DFT results

RPBE at r2SCAN's lattice predicts that a pair made of Ge at the Si position and a Si-on-N antisite defect (Ge<sub>Si</sub>–Si<sub>N</sub>) in beta-silicon nitride (q = +3, point group Cs) has a bond length Si-N (the shortest at the defect) of 1.671 Å.